Simulation summary

[r²SCAN+rVV10] clean W(110), reaction [S]* + Hf(OiPr)4 → OiPr* + [S]Hf(OiPr)3* (Hf(OiPr)4 = tetraisopropoxohafnium) at a full inhibitor layer of butanethiol (bound by BuSH → C4H9* + S* + ½ H2; 2.7 per nm²), in-plane cell area 1.48 nm² (remark: an unconfirmed saddle): Bader charge of the reacting W atom at the transition state = 0.16 e, Bader charge of the reacting S atom at the transition state = -0.90 e, Bader charge of the reacting Hf atom at the transition state = 2.63 e, Bader charge of the reacting O atom at the transition state = -1.23 e
[PBE0-D3(BJ)] gas-phase reaction HfMe(OMe)3 → Hf(OMe)3 + Me (remark: not checked against measurements): BDE_298 = 312.5 kJ/mol, reaction entropy change at 298 K, 1 bar = 186 J/(mol K)
[optB88-vdW//rev-vdW-DF2] Mo(CH3)Cl* → MoCl* + CH3* on Mo(321) (remark: this method puts whole depositions too far uphill): ΔE of reaction with adsorbates at infinite separation = -0.40 eV
[hybrid DFT (HSE06)] 4H-SiC [P63mc], Co on Si's site, in its lowest form at each charge (remark: not checked against measurements): charge-state -2 relaxation volume, Fermi level pinned to the valence band edge = 5.4 Å3, relaxation volume for q = -2, EF at the CBM = 4.7 Å3, dΔE_f/dε for (001) in-plane biaxial strain (positive in tension), q = -2, εF = 0 at the VBM = -75 meV/%, dE_f/dε (uniaxial stress ∥ [100], tensile ε > 0, q = -2, EF = E_VBM) = -30 meV/%
[DFT (r2SCAN)] wurtzite Zn0.67Mg0.33O with Na on 4.17% of the cation sites and compensating vacancies on 2.08% of the O sites, stress-free, one quasi-random Zn30Mg16Na2O47 cell, uniform polarization reversal through the layered hexagonal structure (remark: the same calculation in r2SCAN+rVV10 missed its lab check; real films switch at far lower fields): Ec (intrinsic, max. path slope, forward) = 11.4 MV/cm, intrinsic coercive field from max. dE/dP along the path, backward switching = 11.4 MV/cm
[transition-state theory on r²SCAN+rVV10] amorphous Ta2O5 with 4.7 OH per nm², HfCl4 adsorbed on a full inhibitor layer of butylphosphonic acid (bound by BuPO3H2 + OH* → PC4H10O3* + H2O; 4.7 per nm²), 1.27 nm² cell (remark: not checked against measurements; one patch of a glass that a learned potential made; the slab has a lower form; with estimated vibrations): Arrhenius activation energy of molecular desorption at 250 °C = 0.39 eV, lg(A/s⁻¹) for desorption of the undissociated molecule, T = 250 °C = 16.5, log10 of the first-order rate constant for molecular desorption in s⁻¹ at 150 °C = 11.8, log10 of the first-order rate constant for molecular desorption in s⁻¹ at 250 °C = 12.7
[rev-vdW-DF2] Ru(acac)3/Ru(10-11), acac: acetylacetonate (remark: close to its periodic image, so may depend on the cell's size): ΔZPE_ads = -0.16 eV, net Bader charge of the adsorbate = -1.60 e, work function change upon adsorption at one adsorbate per 1.59 nm² = -1.66 eV, highest-frequency harmonic mode of the adsorbate = 3111 cm⁻¹
[DFT (PBEsol)] wurtzite Al0.67Sc0.33N with B on 16.7% of the cation sites, (0001) film at 0% biaxial strain, one quasi-random Al24Sc16B8N48 cell, uniform polarization reversal through the layered hexagonal structure (remark: not checked against measurements): ferroelectric switching barrier = 200.9 meV per formula unit, energy of the switched state relative to the initial state, with the dopant sites unchanged = 32.8 meV per formula unit